Calculated properties

crystal, symmetry, system, theory, remark, result
rock-salt SnP, Fm-3m, -, r2SCAN meta-GGA, -, DOS within ~0.2 eV of E_F 0.311 states/eV per atom; average Fermi velocity 14.13 10⁵ m/s
SrAg2Si2, #139, "+2% biaxial strain parallel to (001), zero out-of-plane strain", optB88-vdW, -, DOS within ~0.2 eV of E_F 0.316 states/eV per atom; energy relative to the unstrained structure 7.472 meV per atom; ⟨σ_∥⟩ (tension positive) 2.738 GPa
Ni4IrCu2, C2/m, -, DFT (PBEsol), -, DOS within ~0.2 eV of E_F 1.424 states/eV per atom; shear modulus (VRH average) 96.02 GPa; modulus of elasticity (Hill average) 253.0 GPa; polycrystalline Poisson's ratio ν (Hill average) 0.317; longitudinal wave velocity of the polycrystalline aggregate 5.533 km s⁻¹; polycrystalline transverse sound velocity 2.862 km s⁻¹
MnCo7, P-6m2, -, DFT (PBEsol), doubtful, DOS within ~0.2 eV of E_F 0.946 states/eV per atom; degree of spin polarisation around E_F -36.76 %; largest local spin magnetic moment μ_spin 2.372 μ_B; magnetocrystalline anisotropy energy (positive for an easy axis) -0.001 meV per atom; magnetocrystalline anisotropy energy density (positive for an easy axis) -0.015 MJ/m³; local orbital moment on the most magnetic species 0.022 μ_B
RuFe2ZnC, P4/mmm, "+3.6% uniaxial strain along [001], other dimensions held", r2SCAN meta-GGA, -, DOS within ~0.2 eV of E_F 0.708 states/eV per atom; degree of spin polarisation around E_F -42.42 %; largest local spin magnetic moment μ_spin 2.421 μ_B
Ta4RhIn, #97, -, DFT (PBEsol), -, DOS within ~0.2 eV of E_F 0.941 states/eV per atom
In4N2AsSb, #115, -, optB88-vdW, -, DOS within ~0.2 eV of E_F 0.251 states/eV per atom
TiAu3, Pm-3m, -, r²SCAN+SOC, -, DOS within ~0.2 eV of E_F 0.940 states/eV per atom; largest local spin magnetic moment μ_spin 1.283 μ_B; magnitude of the largest atomic orbital magnetic moment 0.060 μ_B
La2Rh3Cd, #166, -, r2SCAN meta-GGA, -, DOS within ~0.2 eV of E_F 0.543 states/eV per atom; shear modulus (VRH average) 32.33 GPa; modulus of elasticity (Hill average) 88.20 GPa; c11 151.2 GPa; c12 54.76 GPa; c13 100.9 GPa
Mo3CAs, #63, -, DFT (PBEsol), -, DOS within ~0.2 eV of E_F 0.718 states/eV per atom
AlB4NP4, #160, under 10 GPa, DFT (PBEsol), -, DOS within ~0.2 eV of E_F 0.209 states/eV per atom
Tl2NiH4, #139, -, DFT (PBEsol), -, DOS within ~0.2 eV of E_F 0.232 states/eV per atom
TiPt2Al, #123, in the unit cell of TiCu2Al, HSE06 hybrid DFT, -, DOS within ~0.2 eV of E_F 0.566 states/eV per atom; average Fermi velocity 4.386 10⁵ m/s
Y2Hf3N4, #164, in the unit cell of Sc2Hf3N4, r2SCAN meta-GGA, doubtful, DOS within ~0.2 eV of E_F 0.294 states/eV per atom
Ti2Fe, #139, +1.5% equibiaxial strain in (110), SCAN, -, DOS within ~0.2 eV of E_F 1.105 states/eV per atom; average Fermi velocity 2.546 10⁵ m/s
Ta2PtSi2, #71, -, HSE06 hybrid DFT, -, DOS within ~0.2 eV of E_F 0.232 states/eV per atom
VRh, #65, -1.5% uniaxial strain parallel to [010], r2SCAN meta-GGA, -, DOS within ~0.2 eV of E_F 0.634 states/eV per atom; average Fermi velocity 3.017 10⁵ m/s; energy relative to the unstrained structure 2.579 meV per atom; uniaxial tensile stress (negative in compression) -3.780 GPa
TiRu3, I4/mmm, -, DFT (PBEsol), -, DOS within ~0.2 eV of E_F 1.245 states/eV per atom; average Fermi velocity 3.348 10⁵ m/s; shear modulus (VRH average) 101.3 GPa; modulus of elasticity (Hill average) 270.5 GPa; c11 342.4 GPa; c12 252.1 GPa
Ba2Ca2LiZn, #38, -, DFT (PBEsol), -, DOS within ~0.2 eV of E_F 1.042 states/eV per atom
Ta4VW, C2/m, +2.25% shear strain between [010] and [001], r2SCAN meta-GGA, -, DOS within ~0.2 eV of E_F 1.188 states/eV per atom; energy relative to the unstrained structure 2.117 meV per atom; shear component of the stress tensor 1.480 GPa
Ti4Mn3Fe, #123, +2% equibiaxial strain in (100), r2SCAN meta-GGA, -, DOS within ~0.2 eV of E_F 0.983 states/eV per atom; ⟨σ_∥⟩ (tension positive) 7.312 GPa
MgZr3N4, #221, -, rSCAN, -, DOS within ~0.2 eV of E_F 0.161 states/eV per atom
Co3Ni2, #166, -, HSE06 hybrid DFT, -, DOS within ~0.2 eV of E_F 0.471 states/eV per atom; degree of spin polarisation around E_F -55.63 %; largest local spin magnetic moment μ_spin 2.153 μ_B
rutile vanadium dioxide, #136, strained +2.25% in shear between [110] and [001], DFT (PBEsol), -, DOS within ~0.2 eV of E_F 0.505 states/eV per atom; degree of spin polarisation around E_F 83.04 %; largest local spin magnetic moment μ_spin 0.799 μ_B; energy relative to the unstrained structure 2.057 meV per atom; shear component of the stress tensor 3.027 GPa